Simulation summary

Compound	Space group	Method	Result
ordered MnBr₁.₅Cl₀.₅	No. 164	DFT-PBE	volume 26.0 Å³/atom
CuAs₂O₆	No. 162	DFT-PBEsol	formation energy -1.07 eV/atom